DFT-HSE06 run on LiNbRhIn (space group F-43m), on the lattice of LiNbRhAl finished: mean distance to the nearest neighbour = 2.639 Å, mean distance from the In site to its 8 nearest neighbours = 2.639 Å
DFT-PBEsol run on Fe1 Ir1 Nb4 Ta2 (space group No. 6), in the Ta2V4FeIr lattice finished: mean distance to the nearest neighbour = 2.450 Å, mean distance from the Nb site to its 14 nearest neighbours = 2.800 Å
DFT-PBEsol run on ordered HgTe0.5S0.5 (space group No. 1), +3.6% strain along [100], no Poisson relaxation finished: mean distance to the nearest neighbour = 2.534 Å, shortest distance from Hg to its first shell of neighbours = 2.414 Å, longest distance from Hg to its first shell of neighbours = 3.204 Å
r2SCAN+D3(BJ) run on Mo2 S8 Ti1 (space group No. 164), in the ZrMo2S8 lattice finished: mean distance to the nearest neighbour = 2.202 Å, mean distance from the Ti site to its 6 nearest neighbours = 2.435 Å